First-principles data

orthorhombic Sc3AlInN5 (Imm2, orthorhombic)
functional: PBEsol
hole effective mass (harmonic mean over directions): 0.470 m₀
enthalpy of mixing ΔH_mix from the Immm end members Sc3In2N5 and Sc3Al2N5: 9.461 meV per atom

trigonal Ba2SrSn3O9 (P-3m1, trigonal)
functional: r2SCAN
remark: doubtful
hole effective mass (harmonic mean over directions): 1.030 m₀

rhombohedral SnZnSe2 (R3m, rhombohedral), ultrathin sheet, thickness 1 layer
functional: LDA
hole effective mass (harmonic mean over directions): 0.219 m₀

orthorhombic Sb2SeSI2 (Pmc21, orthorhombic)
functional: r²SCAN+rVV10
remark: doubtful
hole effective mass (harmonic mean over directions): 0.811 m₀

triclinic RbAgIn2Br8 (P-1, triclinic)
functional: PBEsol
remark: doubtful
hole effective mass (harmonic mean over directions): 1.533 m₀

monoclinic Sn3Ge5S4Se4 (Pm, monoclinic), ultrathin sheet, 2-layer stack
functional: r²SCAN+rVV10
hole effective mass (harmonic mean over directions): 0.442 m₀

monoclinic Sn2Ge6TeSSe6 (Cm, monoclinic)
functional: optB86b-vdW
hole effective mass (harmonic mean over directions): 0.427 m₀

rhombohedral Al4P2AsSb (R3m, rhombohedral)
functional: LDA
remark: doubtful: the gap is so narrow that the bands may be inverted
hole effective mass (harmonic mean over directions): 0.258 m₀

monoclinic In2AlGaO6 (Cm, monoclinic)
functional: LAK
remark: doubtful
hole effective mass (harmonic mean over directions): 4.956 m₀

monoclinic Nb2O5 (P21/m, monoclinic)
functional: PBE
remark: doubtful
hole effective mass (harmonic mean over directions): 3.741 m₀

hexagonal ordered GaSe0.5S0.5 (P63mc, hexagonal), ultrathin sheet, thickness 1 layer
functional: LDA
hole effective mass (harmonic mean over directions): 2.832 m₀

B6P4SbAs (C222)
functional: LDA
hole effective mass (harmonic mean over directions): 0.274 m₀

monoclinic Bi2Sb2S3TeSe2 (Pm, monoclinic)
functional: r²SCAN+D3(BJ)
hole effective mass (harmonic mean over directions): 0.499 m₀
enthalpy of mixing ΔH_mix from the R3m end members Bi2Sb2S3Te3 and Bi2Sb2S3Se3: 3.491 meV per atom

BaAlBTiO6 (R3)
functional: PBE
remark: doubtful
hole effective mass (harmonic mean over directions): 6.589 m₀

monoclinic MgGeO3 (C2/m, monoclinic)
functional: LDA
remark: doubtful
hole effective mass (harmonic mean over directions): 6.508 m₀

alpha-SnSe, ultrathin sheet, 2-layer stack
functional: GLLB-SC
remark: doubtful
hole effective mass (harmonic mean over directions): 0.240 m₀